Simulation summary

Task: estimate the DFT-r2SCAN result for boron replacing silicon at the carbon-core 90° Shockley partial basal dislocation in SiC [P6<sub>3</sub>mc] (4H polytype, Burgers vector 1/3⟨1-100⟩, line along ⟨11-20⟩, glide plane (0001), core structure: glide set, with the single-period reconstruction, one defect per 12.3 Å of line) (remark: this method missed its lab check in Si).
Answer: binding energy to the dislocation in charge state -1 (positive = attractive) 0.54 eV and binding energy to the dislocation in charge state 0 (positive = attractive) 1.37 eV